DFT results

1. LaCuGe (lanthanum copper germanide) [P-6m2], +1.5% biaxial strain parallel to (0001): DFT-PBEsol lowest optical phonon frequency at Γ (imaginary shown as negative) 100.3 cm^-1
2. CdSnCl6 [R-3]: SevenNet-0+D3(BJ) (machine-learned potential) lowest optical phonon frequency at Γ (imaginary shown as negative) 59.98 cm^-1
3. intermetallic V4Al23 [P6_3/mmc]: DFT-PBEsol lowest optical phonon frequency at Γ (imaginary shown as negative) 69.80 cm^-1
4. intermetallic Sr2MgAl7 [P-4m2]: DFT-PBEsol lowest optical phonon frequency at Γ (imaginary shown as negative) 58.70 cm^-1
5. LiBiO2 (lithium bismuth oxide) [P2_1/m]: MACE-MPA-0+D3(BJ) (machine-learned potential) lowest optical phonon frequency at Γ (imaginary shown as negative) 60.81 cm^-1
6. Cs2ZnSi (cesium zinc silicide) [Cmcm]: DFT-PBEsol lowest optical phonon frequency at Γ (imaginary shown as negative) 33.60 cm^-1
7. intermetallic TaAu [Cmme]: DFT (LDA) lowest optical phonon frequency at Γ (imaginary shown as negative) 47.11 cm^-1
8. intermetallic MgMnIrPt [F-43m]: DFT-HSE06 (remark: not the ground state) lowest optical phonon frequency at Γ (imaginary shown as negative) 133.2 cm^-1
9. Cs2 H1 K1 O8 Te2 [C2/m]: DFT-PBEsol lowest optical phonon frequency at Γ (imaginary shown as negative) -173.3 cm^-1, direction-averaged optical dielectric constant 2.804, n∞ (orientational average) 1.675
10. CrCo7 [P-6m2]: DFT-r2SCAN (remark: doubtful) lowest optical phonon frequency at Γ (imaginary shown as negative) 131.6 cm^-1
11. hcp Sn [P63/mmc]: DFT-r2SCAN lowest optical phonon frequency at Γ (imaginary shown as negative) 18.98 cm^-1
12. Rb3 Sb1 Se1 Te3 [R3m]: PET-OMat-S (machine-learned potential) lowest optical phonon frequency at Γ (imaginary shown as negative) 37.24 cm^-1
13. Ca2 Mo2 N1 O5 [P4/mmm]: MACE-MPA-0 (machine-learned potential) lowest optical phonon frequency at Γ (imaginary shown as negative) -111.1 cm^-1
14. Cr2TaMoC4 (chromium tantalum molybdenum carbide) [P2/m]: MACE-MPA-0 (machine-learned potential) lowest optical phonon frequency at Γ (imaginary shown as negative) -127.4 cm^-1
15. ScNi3Ga2 [P63/mmc]: PET-OMat-S (machine-learned potential) lowest optical phonon frequency at Γ (imaginary shown as negative) 73.02 cm^-1
16. Cd3 Mg3 S4 Se2 [P3m1]: DFT-PBEsol lowest optical phonon frequency at Γ (imaginary shown as negative) 27.96 cm^-1, direction-averaged optical dielectric constant 5.340, n∞ (orientational average) 2.311
17. intermetallic Co3Ni [P4/mmm]: EAM (force field) lowest optical phonon frequency at Γ (imaginary shown as negative) 145.4 cm^-1
18. intermetallic CrIn12 [Im-3]: SevenNet-l3i5 (machine-learned potential) (remark: not the ground state) lowest optical phonon frequency at Γ (imaginary shown as negative) 27.92 cm^-1
19. Co3Cu3Sb2 (cobalt copper antimonide) [Amm2]: PET-OMat-S (machine-learned potential) lowest optical phonon frequency at Γ (imaginary shown as negative) 78.90 cm^-1
20. TiNb2AlC2 [P63/mmc]: DFT-HSE06 lowest optical phonon frequency at Γ (imaginary shown as negative) 77.22 cm^-1
21. intermetallic TaPd2Au [I4/mmm]: DFT (LDA) lowest optical phonon frequency at Γ (imaginary shown as negative) 120.8 cm^-1
22. C4H5N3O2 [P1], 4.5 GPa: r2SCAN+D3(BJ) lowest optical phonon frequency at Γ (imaginary shown as negative) 115.6 cm^-1
23. TlIrS2 [P63/mmc]: HISS lowest optical phonon frequency at Γ (imaginary shown as negative) 24.82 cm^-1
24. intermetallic RhNiAgRu3 [Amm2]: MACE-MPA-0 (machine-learned potential) lowest optical phonon frequency at Γ (imaginary shown as negative) -62.21 cm^-1
25. Mn5CoSi6 [Immm]: DFT-PBEsol (remark: not the ground state) lowest optical phonon frequency at Γ (imaginary shown as negative) 117.1 cm^-1
26. intermetallic Sc5RuAg4 [P4/mmm]: PET-OMat-S (machine-learned potential) lowest optical phonon frequency at Γ (imaginary shown as negative) 47.09 cm^-1
27. Cd1 Pb1 Se1 Te1 [P-4m2]: DFT-PBEsol lowest optical phonon frequency at Γ (imaginary shown as negative) -27.73 cm^-1
28. intermetallic PdCu2Al [P4/mmm]: EAM (force field) (remark: doubtful: it relaxed to a cell whose proportions differ from the given one's by over 8%) lowest optical phonon frequency at Γ (imaginary shown as negative) 119.1 cm^-1
29. Al3 As2 In3 Sb4 [P3m1]: PET-OMat-S (machine-learned potential) lowest optical phonon frequency at Γ (imaginary shown as negative) 25.71 cm^-1
30. intermetallic Zr8Co6PdPt [P2/m]: EAM (force field) lowest optical phonon frequency at Γ (imaginary shown as negative) 45.38 cm^-1
31. Cu9Cd2Ge [P4/mmm]: MACE-MPA-0 (machine-learned potential) lowest optical phonon frequency at Γ (imaginary shown as negative) 68.43 cm^-1
32. KUF6 [R-3]: LDA+U (remark: doubtful) lowest optical phonon frequency at Γ (imaginary shown as negative) 102.7 cm^-1